First-principles data

1. PaPuO4 in I4_1/amd, no. 141: r2SCAN meta-GGA formation energy per atom -3.86 eV per atom
2. BiSb3Te6 in P2_1/m, no. 11: r²SCAN+rVV10 conduction-band effective mass 0.31 m₀
3. NiIrSb6 in C2/m, no. 12: r²SCAN+rVV10 shortest Ni–Sb bond length 2.56 Å, shortest Ir–Sb bond length 2.62 Å
4. BaGeN2 in I-42d, no. 122: r2SCAN meta-GGA VB1–VB2 splitting 0.00 eV
5. C7H6ClNO2 in P-1: r²SCAN+rVV10 average QTAIM atomic volume of C 8.7 Å^3, average QTAIM atomic volume of H 5.7 Å^3, average QTAIM atomic volume of O 15.3 Å^3, average QTAIM atomic volume of N 15.1 Å^3, average QTAIM atomic volume of Cl 29.3 Å^3
6. Na2Cr2TiTe6 in C2/m, no. 12: r²SCAN+rVV10 Cr-site μ_spin magnitude (incl. SOC) 3.15 μB, Ti-site μ_spin magnitude (incl. SOC) 0.27 μB, net spin moment with SOC 6.12 μB per formula unit
7. CaMg2BiN in P4/mmm, no. 123: r2SCAN meta-GGA C_abs/V of a small sphere in water (400–700 nm) 6.9 μm²/μm³, C_abs/V of a small sphere in water (700–1350 nm) 2.8 μm²/μm³
8. NiPdF6 in Fm-3m, no. 225: r²SCAN+U nickel electric field gradient (V_zz) 0.01 ×10²¹ V/m², asymmetry parameter of the electric field gradient at Ni 0.00, magnitude of e²qQ/h at the Ni site 0.041 MHz, highest Ni NQR frequency 0.020 MHz, fluorine electric field gradient (V_zz) 26.5 ×10²¹ V/m², asymmetry parameter of the electric field gradient at F 0.00
9. C10H10N12NiO2 in P2_1/c, no. 14: r²SCAN+rVV10 magnitude of e²qQ/h at the O site 7.59 MHz, highest O NQR frequency 2.10 MHz
10. TiTa2Nb3 in C2/m, no. 12: r2SCAN meta-GGA calculated band-gap energy (incl. SOC) 0.00 eV
11. NaCeClF4 in C2/m, no. 12: r²SCAN shifted to the HSE06 gap n(0) 1.73, electronic part of the relative permittivity (ε_el) 2.98, n(589 nm) 1.87, long-wavelength Δn 0.323, Δn(589 nm) 0.542, optical absorption edge at 1 μm⁻¹ (direct transitions only) 2.37 eV
12. V5FeRu4 in P4/mmm, no. 123: r2SCAN meta-GGA absorptive part ε_2 of the interband dielectric function averaged from 800 to 2500 nm 37
13. In10SnS14 in Pm: r2SCAN meta-GGA shortest In–S bond length 2.48 Å, shortest Sn–S bond length 2.71 Å
14. Y8Sb3Te4S in R-3m, no. 166, Mössbauer signal from 121Sb nuclei: r²SCAN+rVV10 antimony isomer shift referenced to InSb 1.70 mm/s, Sb quadrupole coupling constant 0.85 mm/s, antimony electric field gradient (V_zz) -1.94 ×10²¹ V/m², asymmetry parameter of the electric field gradient at Sb 0.46
15. Ca2NI in P6_3/mmc, no. 194: r²SCAN shifted to the HSE06 gap optical absorption edge at 1 μm⁻¹ (direct transitions only) 3.45 eV, calculated E_onset − E_g 0.04 eV, optical absorption edge at 10 μm⁻¹ (direct transitions only) 3.72 eV, α_direct at λ = 589 nm 0.00 per μm, maximum theoretical PV efficiency for a 0.5-micrometer-thick absorber (direct absorption only) 1.4 %
16. α-silver(II) sulphate in C2/c, no. 15: r2SCAN meta-GGA bulk modulus K 35 GPa
17. Y6Ni2Cu in Immm: r2SCAN meta-GGA imaginary part of the interband dielectric function at 3 eV 10, imaginary part of the interband dielectric function at 5 eV 5.0
18. YNiRhGa2 in P4/nmm, no. 129: r2SCAN meta-GGA electronic density of states at the Fermi level N(E_F) 0.49 per eV per atom
19. C6H16CoN10O8 in P-1, no. 2: r²SCAN+rVV10 DOS effective mass m_d* of the conduction band 20 m₀, CB effective density of states at 300 K 2.3e+21 cm^-3, gap to the next-higher conduction band in the same spin channel 0.94 eV, opposite-spin CB edge relative to the overall CB minimum 0.96 eV, hole density-of-states effective mass 18 m₀, effective valence band density of states (300 K) 1.9e+21 cm^-3
20. Mg3Pd2Ga3 in Cmcm, no. 63: r2SCAN meta-GGA (ρλ)_max (worst transport axis) 18.6 ×10⁻¹⁶ Ω m²
21. Pd3CrS4 in P-43m: r2SCAN meta-GGA elastic constant C11 91.2 GPa, elastic constant C12 34.6 GPa, elastic constant C44 3.8 GPa
22. C2O5F2 in P41212: r²SCAN+rVV10 shifted to the HSE06 gap n(0) 1.51, electronic part of the relative permittivity (ε_el) 2.29, n(589 nm) 1.52, long-wavelength Δn 0.018, Δn(589 nm) 0.018, V-number 75
23. CaLaMg2Co in P4/mmm, no. 123: r2SCAN meta-GGA d ln M/d ln V 3.15, bulk modulus (K) 35.0 GPa
24. BaIr in P6_3/mmc, no. 194: r2SCAN meta-GGA (ρλ)_max (worst transport axis) 79.4 ×10⁻¹⁶ Ω m²
25. Li2CaUSe4 in P2/m: r2SCAN meta-GGA energy separation to the next valence band of the same spin 0.37 eV
26. CuScSnS3 in Cmc21: HSE06 hybrid DFT calculated min. direct gap 2.13 eV, calculated band-gap energy (incl. SOC) 1.96 eV, calculated direct band gap with SOC 2.12 eV
27. MgRh2P2 in I4/mmm: r2SCAN meta-GGA imaginary part of the interband dielectric function at 0.5 eV 47, imaginary part of the interband dielectric function at 0.75 eV 36, imaginary part of the interband dielectric function at 1 eV 28, imaginary part of the interband dielectric function at 1.25 eV 23, imaginary part of the interband dielectric function at 1.5 eV 24, imaginary part of the interband dielectric function at 2 eV 16
28. Rb2KHg3F12 in C2/m, no. 12: r2SCAN meta-GGA shortest Hg–F bond length 2.02 Å, shortest K–F bond length 2.62 Å, shortest Rb–F bond length 2.89 Å
29. Hf4MoIr3 in I4/mmm, no. 139: r2SCAN meta-GGA free-carrier plasma frequency 4.38 eV, Fermi velocity v_F (rms) 6.09 ×10⁵ m/s, electrical resistivity times electron MFP 16.2 ×10⁻¹⁶ Ω m², minimum unscreened plasma frequency 3.10 eV, maximum plasma frequency 4.89 eV, ρ_0λ along the best axis 13.1 ×10⁻¹⁶ Ω m²
30. TiPd6Cu5 in Cmmm, no. 65: r2SCAN meta-GGA imaginary part of the interband dielectric function at 0.5 eV 62, imaginary part of the interband dielectric function at 0.75 eV 40, imaginary part of the interband dielectric function at 1 eV 31, imaginary part of the interband dielectric function at 1.25 eV 42, imaginary part of the interband dielectric function at 1.5 eV 41, imaginary part of the interband dielectric function at 2 eV 30
31. CuMnO3 in P-1, no. 2: r²SCAN+U net magnetization 0.40 μ_B/atom
32. Sr2Pd4CuP3 in P-4m2, no. 115: r2SCAN meta-GGA unscreened Drude plasma energy 4.17 eV, minimum unscreened plasma energy over polarizations 3.39 eV, lowest plasmon energy 14.07 eV, localised surface plasmon Q factor (−ε_1/ε_2) for 633 nm light 0.13, solar energy absorption of an opaque layer 47 %, luminous transmittance of a 10 nm thick film 40 %